DD-PBE0 on HSE06 geometries gives Co_Ga in monoclinic indium gallium zinc oxide InGaZnO₄ in P2/m, no. 10 (Ga and Zn ordered in rows, charge +1, spin 3/2, about Cs symmetry, nucleus: Co with 5 O at 1.84 to 1.96 Å, part of the defect and with the most spin) (remark: transition-metal guests' couplings missed their lab check; the ground state is unsure; the orbital term is left out, and may be large) a ⁵⁹Co Fermi contact coupling constant of -141 MHz and a b(⁵⁹Co) (defined by A_∥ = a + 2b) of 77.5 MHz.
HSE06 hybrid DFT predicts that Coᵢ in wurtzite GaN (charge +1, spin 1, about C3v symmetry, nucleus: Co with 6 N at 2.13 to 2.41 Å and 6 Ga at 2.26 to 2.56 Å, part of the defect and with the most spin) (remark: transition-metal guests' couplings missed their lab check; the orbital term is left out, and may be large) has a ⁵⁹Co Fermi contact coupling constant of -151 MHz and a b(⁵⁹Co) (defined by A_∥ = a + 2b) of -14.7 MHz.
DD-PBE0 on HSE06 geometries predicts that Co on Si's site in diamond cubic Si in Fd-3m (charge 0, spin 1/2, about C3v symmetry, nucleus: Co with 4 Si at 2.31 to 2.33 Å, part of the defect and with the most spin) (remark: transition-metal guests' couplings missed their lab check; not fully relaxed; may be spin-contaminated; the orbital term is left out, and may be large) has a ⁵⁹Co Fermi contact coupling constant of -53.7 MHz and a b(⁵⁹Co) (defined by A_∥ = a + 2b) of 83.3 MHz.
PBEsol on HSE06 geometries gives Co_Si in 4H-CSi (4H polytype, charge -2, spin 3/2, on the hexagonal site of Si, about C3v symmetry, nucleus: Co with 4 C at 2.02 to 2.03 Å, part of the defect and with the most spin) (remark: transition-metal guests' couplings missed their lab check; the orbital term is left out, and may be large) a ⁵⁹Co Fermi contact coupling constant of -57.1 MHz and a b(⁵⁹Co) (defined by A_∥ = a + 2b) of -0.93 MHz.